First-principles data

Q: What does LAK on r2SCAN geometries give for an O atom (bonded to 2 Ga and 1 Zn; 2.87 Å from the defect) (the lower in coupling of 2 such) at an O vacancy holding one H (charge +1; as H on metal; the missing O was bonded to 1 Ga and 3 Zn; nearest metals Ga at 1.8 Å, Zn at 2.0 Å, Zn at 2.3 Å, Zn at 2.8 Å and Ga at 3.4 Å) in a-InGaZnO (In:Ga:Zn = 1:3:6) (remark: such values missed their lab check; a learned potential made the glass)?
A: The nuclear quadrupole coupling constant C_Q of ¹⁷O is 4.50 MHz.

Task: estimate the HSE06 on r2SCAN geometries result for an O atom (bonded to 1 In and 3 Zn; 3.63 Å from the defect) at an O vacancy holding one H (charge -1; as H on metal; the missing O was bonded to 2 In and 1 Zn; nearest metals Zn at 1.9 Å, In at 2.1 Å, In at 2.2 Å, Zn at 2.6 Å and Zn at 2.9 Å) in amorphous oxide of In and Zn in the atomic ratio 1:3 (remark: such values missed their lab check; a learned potential made the glass; it may ionize in a larger cell; metals trap two of the electrons, and in HSE06 such forms are almost never as stable as charge +1).
Answer: nuclear quadrupole coupling constant C_Q of ¹⁷O 4.57 MHz

Q: What does HSE06 on r2SCAN geometries give for an O atom (bonded to 3 Ga; 2.57 Å from the defect) at an O vacancy holding one H (charge +1; as H on metal; the missing O was bonded to 3 Ga; nearest metals Ga at 1.8 Å, Ga at 2.0 Å, Ga at 2.1 Å, Ga at 3.1 Å and Ga at 3.6 Å) in amorphous oxide of In and Ga in the atomic ratio 1:5 (remark: such values missed their lab check; a learned potential made the glass)?
A: The nuclear quadrupole coupling constant C_Q of ¹⁷O is 4.98 MHz.

Task: estimate the HSE06 on r2SCAN geometries result for an O atom (bonded to 3 In and 1 Zn at 1.97 to 2.22 Å) in amorphous oxide of In and Zn in the atomic ratio 5:1 (quenched structure 7, no defects) (remark: such values missed their lab check; a learned potential made the glass).
Answer: nuclear quadrupole coupling constant C_Q of ¹⁷O -1.76 MHz

Task: estimate the LAK on r2SCAN geometries result for an O atom (bonded to 3 In and 1 Zn; 2.74 Å from the defect) at an O vacancy holding one H (charge -1; as H on metal; the missing O was bonded to 3 In; nearest metals In at 1.8 Å, In at 2.1 Å, In at 2.7 Å, In at 3.5 Å and In at 3.6 Å) in amorphous oxide of In and Zn in the atomic ratio 2:1 (remark: such values missed their lab check; a learned potential made the glass; it may ionize in a larger cell; metals trap two of the electrons, and in HSE06 such forms are almost never as stable as charge +1).
Answer: nuclear quadrupole coupling constant C_Q of ¹⁷O 2.96 MHz

Task: estimate the HSE06 on r2SCAN geometries result for an O atom (bonded to 2 In and 1 Ga; to 3 In and 1 Ga without the defect; 2.85 Å from the defect) at an O vacancy holding one H (charge +1; as H on metal; the missing O was bonded to 3 In and 1 Ga; nearest metals Ga at 1.8 Å, In at 2.2 Å, In at 2.3 Å, In at 2.8 Å and Ga at 3.4 Å) in amorphous oxide of In and Ga in the atomic ratio 3:1 (remark: such values missed their lab check; a learned potential made the glass).
Answer: nuclear quadrupole coupling constant C_Q of ¹⁷O 4.09 MHz

Task: estimate the LAK on r2SCAN geometries result for an O atom (bonded to 1 In and 2 Ga; 2.56 Å from the defect) at an O vacancy holding one H (charge +1; as H on metal; the missing O was bonded to 2 In and 1 Ga; nearest metals Ga at 1.9 Å, In at 1.9 Å, In at 2.5 Å, Ga at 2.9 Å and Zn at 3.0 Å) in a-InGaZnO (In:Ga:Zn = 2:3:1) (remark: such values missed their lab check; a learned potential made the glass).
Answer: nuclear quadrupole coupling constant C_Q of ¹⁷O 5.74 MHz

Task: estimate the HSE06 on r2SCAN geometries result for an O atom (bonded to 1 In, 2 Ga and 1 Zn; 3.22 Å from the defect) at an O vacancy holding one H (charge +1; as H on metal; the missing O was bonded to 1 In and 2 Ga; nearest metals Ga at 1.7 Å, In at 2.7 Å, Ga at 2.9 Å, Ga at 3.0 Å and Zn at 3.1 Å) in a-InGaZnO (In:Ga:Zn = 1:2:1) (remark: such values missed their lab check; a learned potential made the glass).
Answer: nuclear quadrupole coupling constant C_Q of ¹⁷O 1.91 MHz